Simulation summary

Task: estimate the r2SCAN on HSE06 geometries result for a lithium-on-gallium substitution in β-Ga2O3 (space group C2/m, no. 12) (charge +1, spin 3/2, on the Ga site with 4 O at a mean 1.84 Å, about Cs symmetry, nucleus: Ga with 6 O at 1.93 to 2.06 Å, 4.39 Å from the atom with the most spin, mean of 2 alike) (remark: the ground state is unsure; the isotropic part lacks core polarization; in a test radical the isotropic part was over 25% off the all-electron value).
Answer: isotropic hyperfine parameter a(⁶⁹Ga) -20.0 MHz and axial hyperfine coupling constant b of ⁶⁹Ga (with A∥ = a + 2b) -0.23 MHz

Task: estimate the PBEsol on HSE06 geometries result for Sc on Ga's site next to interstitial N in wurtzite GaN (space group P63mc) (charge 0, spin 1/2, about C1 symmetry, nucleus: Ga with 4 N at 1.91 to 1.95 Å, 2.54 Å from the atom with the most spin) (remark: the isotropic part lacks core polarization).
Answer: isotropic hyperfine parameter a(⁶⁹Ga) 191 MHz and axial hyperfine coupling constant b of ⁶⁹Ga (with A∥ = a + 2b) 19.8 MHz

Q: What does PBEsol on HSE06 geometries give for an arsenic vacancy defect next to a silicon-on-gallium substitution in GaAs (charge +1, spin 1/2, about Cs symmetry, nucleus: Ga with 3 As at 2.49 to 2.59 Å, 3.73 Å from the atom with the most spin, mean of 2 alike) (remark: this charge is never the stable one; the isotropic part lacks core polarization)?
A: The isotropic hyperfine parameter a(⁶⁹Ga) is 240 MHz and the axial hyperfine coupling constant b of ⁶⁹Ga (with A∥ = a + 2b) is 7.33 MHz.